First-principles data

B3AlNAs3 (Amm2) was studied in MACE-MPA-0 (machine-learned potential), where its volume equals 13.4 Å³/atom.
Li2BeGe (Imm2) was studied in OFR2, where its volume equals 12.1 Å³/atom.
Sr2Sc4SO7 (C2/m) was studied in DFT-PBEsol, where its volume equals 13.4 Å³/atom.
Within SevenNet-l3i5 (machine-learned potential), Cs2ZnCl2F3 (Cmmm) is found to have a volume of 24.5 Å³/atom.
Sn3Si3N8 (Cc) was studied in DFT-HSE06, where its volume equals 13.3 Å³/atom.
Within r2SCAN+SOC, Mg2Sc3Hf (P4/mmm) is found to have a volume of 23.4 Å³/atom.
Within PET-OMat-S (machine-learned potential), CuCd2GaTeS3 (Cm) is found to have a volume of 24.6 Å³/atom.
Ga4Al2PSb2As3 (P1) was studied in DFT-HSE06, where its volume equals 24.3 Å³/atom.
Within HSE06+D3, Ti2F3Br3 (Amm2) is found to have a volume of 24.3 Å³/atom.
Within MACE-MPA-0+D3(BJ) (machine-learned potential), Rb8SeSTe2 (P2/m) is found to have a volume of 45.2 Å³/atom.
Within DFT-r2SCAN, NaLiRu2O4 (Fdd2) is found to have a volume of 9.3 Å³/atom.
Within DFT-PBEsol, HfFeP (Pnma) is found to have a volume of 13.2 Å³/atom.
Within DFT-r2SCAN, Ta2Mo4BC3 (Amm2) is found to have a volume of 11.5 Å³/atom.
Within EAM (force field), Au5Ag2Al (Pbam) is found to have a volume of 16.8 Å³/atom.
Within PET-MAD-S 1.6 (machine-learned potential), NaCl-type BaPo is found to have a volume of 45.7 Å³/atom.
Within DFT-PBEsol, Sr2RhZn (R3m) is found to have a volume of 31.3 Å³/atom.